Calculations on monoclinic copper palladium selenide CuPdSe₄ in C2/m with DFT (r2SCAN) yield a width of hyperbolic range of 0.00 eV and a mean interband ε2 from 800 to 2500 nm of 56. With DFT (r2SCAN), we obtain for monoclinic Mg-Ag-Al compound Mg₃Ag₄Al₂ in C2/m a width of hyperbolic range of 0.00 eV and a mean interband ε2 from 800 to 2500 nm of 46. Calculations on orthorhombic Sc-Zn-Al compound ScZnAl in Immm with DFT (r2SCAN) yield a width of hyperbolic range of 0.00 eV and a mean interband ε2 from 800 to 2500 nm of 22. With DFT (r2SCAN), we obtain for WRhIr4 in Cmmm a width of hyperbolic range of 0.00 eV and a mean interband ε2 from 800 to 2500 nm of 72. Calculations on monoclinic Ca-Ir-In-Al compound Ca₂Ir₂In₃Al in Cm with DFT (r2SCAN) yield a width of hyperbolic range of 0.00 eV and a mean interband ε2 from 800 to 2500 nm of 28. With DFT (r2SCAN), we obtain for orthorhombic La-Y-Pt-Cu compound LaYPtCu in Amm2 a width of hyperbolic range of 0.00 eV and a mean interband ε2 from 800 to 2500 nm of 35. Calculations on hexagonal Rh-Zn-Al compound RhZn₂Al₆ in P6̄2m with DFT (r2SCAN) yield a width of hyperbolic range of 0.00 eV and a mean interband ε2 from 800 to 2500 nm of 41. Calculations on trigonal Y-Au-Zn compound Y₂Au₆Zn in P3̄m1 with DFT (r2SCAN) yield a width of hyperbolic range of 0.00 eV and a mean interband ε2 from 800 to 2500 nm of 49. With DFT (r2SCAN), we obtain for Y5Cu4In in P4/mmm a width of hyperbolic range of 0.00 eV and a mean interband ε2 from 800 to 2500 nm of 27. With DFT (r2SCAN), we obtain for Ba2Pt3Si5 in Ibam a width of hyperbolic range of 0.00 eV and a mean interband ε2 from 800 to 2500 nm of 40. Calculations on orthorhombic Na-Pd-Hg compound NaPdHg in Imma with DFT (r2SCAN) yield a width of hyperbolic range of 0.00 eV and a mean interband ε2 from 800 to 2500 nm of 23. Calculations on tetragonal Ca-Pd-Au-Ga compound Ca₂Pd₄AuGa₃ in P4̄m2 with DFT (r2SCAN) yield a width of hyperbolic range of 0.00 eV and a mean interband ε2 from 800 to 2500 nm of 42.